DFT results

## ZnNiFeF₆ (zinc nickel iron fluoride) (space group P4₂nm)
r2SCAN+U and HSE06 results
remark: signs depend on the cell's orientation
d15: 0.0 pC/N
d31: 0.0 pC/N
d33: 0.0 pC/N

## GaLiO₄Si (space group Pna2₁)
r2SCAN results
remark: signs depend on the cell's orientation
d15: -5.3 pC/N
d24: -4.5 pC/N
d31: -1.0 pC/N
d32: -3.8 pC/N
d33: 6.7 pC/N

## CaY₂MoO₆ (calcium yttrium molybdenum oxide) (space group P1)
r2SCAN+U and HSE06 results
remark: signs depend on the cell's orientation
d21: 0.3 pC/N
d22: 0.3 pC/N
d23: 0.4 pC/N
d24: -0.6 pC/N
d25: 0.9 pC/N
d26: 3.4 pC/N

## BaSr3Sn2 (space group Pmc21)
r2SCAN results
remark: signs depend on the cell's orientation
d15: 6.6 pC/N
d24: -4.6 pC/N
d31: 0.7 pC/N
d32: -4.3 pC/N
d33: 5.2 pC/N

## CaHPO4 (space group P1)
r2SCAN results
remark: signs depend on the cell's orientation
d21: 0.1 pC/N
d22: 0.4 pC/N
d23: -0.5 pC/N
d24: 4.5 pC/N
d25: 0.3 pC/N
d26: -1.0 pC/N

## Y2VO4(PO4) (space group I-4m2)
r2SCAN results
remark: signs depend on the cell's orientation
d15: -4.7 pC/N
d31: 0.4 pC/N

## 4H-GaSe
r2SCAN+rVV10 and r2SCAN results
remark: signs depend on the cell's orientation
d15: 1.6 pC/N
d31: 0.0 pC/N
d33: 0.4 pC/N

## GaPSSe₃ (space group P1)
r2SCAN+rVV10 and r2SCAN results
remark: signs depend on the cell's orientation
d21: 0.4 pC/N
d22: -0.6 pC/N
d23: 0.2 pC/N
d24: 0.2 pC/N
d25: -2.4 pC/N
d26: 0.1 pC/N

## Ba3Fe2Ge4O14 (space group C2)
r2SCAN+U and HSE06 results
remark: signs depend on the cell's orientation
d34: 3.8 pC/N
d36: 16.2 pC/N

## Be₂K₂O₁₅Si₆ (space group Cmc2₁)
r2SCAN results
remark: signs depend on the cell's orientation
d15: 0.4 pC/N
d24: 5.8 pC/N
d31: 0.3 pC/N
d32: 1.2 pC/N
d33: -1.3 pC/N

## ScNbCo₂Sb₂ (scandium niobium cobalt antimonide) (space group Pmn2₁)
r2SCAN results
remark: signs depend on the cell's orientation
d15: 8.9 pC/N
d24: -6.3 pC/N
d31: 4.1 pC/N
d32: -3.6 pC/N
d33: 0.3 pC/N

## GaSSe (space group P1)
r2SCAN+rVV10 and r2SCAN results
remark: signs depend on the cell's orientation
d31: 0.5 pC/N
d32: 6.8 pC/N
d33: 3.5 pC/N
d34: -1.3 pC/N
d35: 6.8 pC/N
d36: 12.1 pC/N

## GeS₈V₄ (space group F-43m)
r2SCAN+U and PBEsol+U results
remark: signs depend on the cell's orientation
d14: -3.3 pC/N
d16: -0.9 pC/N
d21: -1.7 pC/N
d22: 0.7 pC/N
d23: 0.9 pC/N
d25: -3.6 pC/N

## CdCsO₄P (space group P2₁)
r2SCAN results
remark: signs depend on the cell's orientation
d34: 7.3 pC/N
d36: 3.3 pC/N

## BaPdO₃ (barium palladium oxide) (space group P6₃mc)
r2SCAN results
remark: signs depend on the cell's orientation
d15: 29.3 pC/N
d31: 4.6 pC/N
d33: 8.9 pC/N

## Ba₄Nb₂O₁₂Te (space group R3m)
r2SCAN results
remark: signs depend on the cell's orientation
d15: -33.6 pC/N
d22: -11.4 pC/N
d31: -0.9 pC/N
d33: -4.1 pC/N